First-principles data

an O vacancy near the interface of monoclinic HfO2 with its (001) face on amorphous SiO2 (0.2 Å into the monoclinic HfO2 from interface 1, at a site bonded to 2 Hf + 1 Si) was studied in r2SCAN (remark: one site in one model; a metastable level in HSE06; the same calculation in HSE06 missed its lab check), where its transition level above valence band of monoclinic HfO2 (+1/0) equals 1.97 eV.